First-principles data

With LDA, we obtain for δ-Al3Ni2 (P-3m1, No. 164) an electronic density of states near the Fermi level (within about 0.2 eV) of 0.252 states/eV per atom.
Calculations on TaNb2B6 (R-3m) with GGA-PBEsol (remark: doubtful) yield an electronic density of states near the Fermi level (within about 0.4 eV) of 0.317 states/eV per atom.